Calculated properties

crystal & space group & case & theory & superconducting temperature by anisotropic Eliashberg theory in r2SCAN, with any correction for spin-orbit coupling [K] \\
\hline
In$_2$NbTi$_2$Ca & #123 & spin-orbit: if heavy & anisotropic Eliashberg theory in r²SCAN & 1.8 \\